Simulation summary

## Br5 Ge4 I3 (Cm)
HSE06 results
remark: doubtful: it includes the strain energy of another functional's geometry
ΔE<sub>mix</sub> vs. P-3m1 GeI<sub>2</sub> and P-3m1 GeBr<sub>2</sub>: -1.575 meV atom⁻¹